{"compound": "the gas-phase ion-pair formation e⁻ + Hf(CH2tBu)Cl3 → Hf(CH2tBu)Cl2⁺ (rearranged) + Cl⁻ + e⁻", "method": "B2GP-PLYP-D3(BJ)//ωB97X-D3(BJ)", "remark": "not checked against measurements", "thermochemical threshold at 0 K [eV]": 7.97}
{"compound": "the gas-phase ion-pair formation e⁻ + GaHCl2 → GaCl2⁺ + H⁻ + e⁻", "method": "CCSD(T)//ωB97X-D3(BJ)", "remark": "not checked against measurements", "thermochemical threshold at 0 K [eV]": 10.73}
{"compound": "PI + O⁻ channel of DEA to gaseous POI", "method": "CCSD(T)//ωB97X-D3(BJ)", "remark": "not checked against measurements", "thermochemical threshold at 0 K [eV]": 4.84}
{"compound": "the gas-phase ion-pair formation e⁻ + ReO2Cl3 → ReO2Cl2⁺ + Cl⁻ + e⁻", "method": "B2GP-PLYP-D3(BJ)//ωB97X-D3(BJ)", "remark": "not checked against measurements", "thermochemical threshold at 0 K [eV]": 7.22}